Crystal	Space group	Case	Method	Remark	Result
BeMg₃Se₂Te₂	R3m, No. 160	-	hybrid DFT (HSE06)	-	average volume per atom 27.1 Å³ per atom
In₂Lu₃Ru₄Y₃	I4/mmm, No. 139	-	r²SCAN+SOC	-	average volume per atom 21.1 Å³ per atom
CNRu₂Ta₂	Pm, No. 6	-	PET-OMat-S (machine-learned potential)	without LO-TO splitting	highest optical phonon frequency at Γ 606 cm⁻¹
Y3Ru2Au	P4/mmm	-1.5% uniaxial strain along [100]	hybrid DFT (HSE06)	-	calculated Eg 0.00 eV
Nb₂Se₇Sr₂	Cmc2₁, No. 36	-	DFT (r2SCAN)	doubtful	conduction-band effective mass 0.81 m₀
C₃Ca₂N₆Zn	C2/m, No. 12	under 16 GPa pressure	hybrid DFT (HSE06)	without LO-TO splitting	highest optical phonon frequency at Γ 2197 cm⁻¹
BaGe₃Pd	I4mm, No. 107	-	DFT (r2SCAN)	-	wavenumber of the lowest-lying optical phonon at the Brillouin zone centre (negative if imaginary) 99.23 cm⁻¹
Cs4BeAs2	R-3m	-	DFT-PBEsol	-	wavenumber of the lowest-lying optical phonon at the Brillouin zone centre (negative if imaginary) 30.80 cm⁻¹
CaCoGe₂Mn	I4̄m2, No. 119	-	DFT (r2SCAN)	-	DOS within ~0.2 eV of EF 0.688 states/eV per atom; spin polarization near the Fermi level -23.04 %; maximum spin magnetic moment on a single atom 3.544 μ_B
1T-HfSe₂	-	-	r²SCAN+rVV10	-	average volume per atom 25.2 Å³ per atom
Al₆Ge₂Pd	P6̄2m, No. 189	-	PET-OMAD-S (machine-learned potential)	-	average volume per atom 16.7 Å³ per atom
Hf₂S	P6₃/mmc, No. 194	+2.4% equibiaxial strain in (101̄0), other strain components zero	DFT (LDA)	doubtful	DOS within ~0.2 eV of EF 0.508 states/eV per atom